First-principles data

[DFT (PBEsol)] WRu3Cu2 [No. 123]: single-crystal elastic constant C33 = 256.4 GPa, single-crystal elastic constant C44 = 167.1 GPa, intraband plasma frequency ωp (isotropic average) = 5.967 eV, basal-plane Drude plasma energy ħω_p = 6.705 eV, ωp ∥ c = 4.111 eV, ⟨ρλ⟩ (orientational average) = 5.654 10⁻¹⁶ Ω m²
[DFT (PBEsol)] CsLaS2O8 [No. 164]: single-crystal elastic constant C33 = 21.86 GPa, single-crystal elastic constant C44 = 9.07 GPa, Voigt-Reuss-Hill Poisson ratio ν_VRH = 0.279, longitudinal wave velocity of the polycrystalline aggregate = 3.275 km s⁻¹, polycrystalline shear wave velocity = 1.812 km s⁻¹, Debye temperature from elastic constants = 222.3 K
[DFT (PBEsol)] TaWTiC3 [No. 146]: single-crystal elastic constant C33 = 743.2 GPa, single-crystal elastic constant C44 = 86.76 GPa, intraband plasma frequency ωp (isotropic average) = 4.454 eV, basal-plane Drude plasma energy ħω_p = 4.666 eV, ωp ∥ c = 3.995 eV, ⟨ρλ⟩ (orientational average) = 7.726 10⁻¹⁶ Ω m²
[DFT (PBEsol)] Ti2Ta2Ru [No. 139]: single-crystal elastic constant C33 = 233.0 GPa, single-crystal elastic constant C44 = 73.74 GPa, Voigt-Reuss-Hill Poisson ratio ν_VRH = 0.368, longitudinal wave velocity of the polycrystalline aggregate = 4.747 km s⁻¹, polycrystalline shear wave velocity = 2.170 km s⁻¹, Debye temperature from elastic constants = 289.4 K
[DFT (PBEsol)] SrAl2TiO6 [R-3]: single-crystal elastic constant C33 = 194.2 GPa, single-crystal elastic constant C44 = 31.37 GPa, Voigt-Reuss-Hill Poisson ratio ν_VRH = 0.277, longitudinal wave velocity of the polycrystalline aggregate = 7.401 km s⁻¹, polycrystalline shear wave velocity = 4.110 km s⁻¹, Debye temperature from elastic constants = 587.2 K
[r2SCAN+rVV10] Ge2S2SeTe [No. 156]: single-crystal elastic constant C33 = 34.86 GPa, single-crystal elastic constant C44 = 6.25 GPa, Voigt-Reuss-Hill Poisson ratio ν_VRH = 0.381
[HSE06 hybrid DFT] CaCu2Zn2B [P4/mmm]: single-crystal elastic constant C33 = 145.9 GPa, single-crystal elastic constant C44 = 47.94 GPa, Voigt-Reuss-Hill Poisson ratio ν_VRH = 0.282, longitudinal wave velocity of the polycrystalline aggregate = 5.070 km s⁻¹, polycrystalline shear wave velocity = 2.793 km s⁻¹, Debye temperature from elastic constants = 372.3 K
[rVV10] V2Te [No. 129]: single-crystal elastic constant C33 = 79.94 GPa, single-crystal elastic constant C44 = 11.05 GPa, Voigt-Reuss-Hill Poisson ratio ν_VRH = 0.327
[DFT (PBEsol)] AgPd5Al4 [No. 123]: single-crystal elastic constant C33 = 190.9 GPa, single-crystal elastic constant C44 = 83.25 GPa, Voigt-Reuss-Hill Poisson ratio ν_VRH = 0.355, longitudinal wave velocity of the polycrystalline aggregate = 5.203 km s⁻¹, polycrystalline shear wave velocity = 2.464 km s⁻¹, Debye temperature from elastic constants = 339.5 K
[DFT (PBEsol)] Ti3Zn2Ga [No. 123]: single-crystal elastic constant C33 = 173.5 GPa, single-crystal elastic constant C44 = 111.1 GPa, intraband plasma frequency ωp (isotropic average) = 4.308 eV, basal-plane Drude plasma energy ħω_p = 4.715 eV, ωp ∥ c = 3.348 eV, ⟨ρλ⟩ (orientational average) = 9.482 10⁻¹⁶ Ω m²
[r2SCAN meta-GGA] Sr10MgCd [I4/mmm]: single-crystal elastic constant C33 = 16.10 GPa, single-crystal elastic constant C44 = 10.30 GPa, Voigt-Reuss-Hill Poisson ratio ν_VRH = 0.289, longitudinal wave velocity of the polycrystalline aggregate = 2.844 km s⁻¹, polycrystalline shear wave velocity = 1.550 km s⁻¹, Debye temperature from elastic constants = 140.4 K
[DFT (PBEsol)] Nb2W2RuC5 [No. 156]: single-crystal elastic constant C33 = 811.3 GPa, single-crystal elastic constant C44 = 168.8 GPa, Voigt-Reuss-Hill Poisson ratio ν_VRH = 0.269, longitudinal wave velocity of the polycrystalline aggregate = 7.252 km s⁻¹, polycrystalline shear wave velocity = 4.077 km s⁻¹, Debye temperature from elastic constants = 616.0 K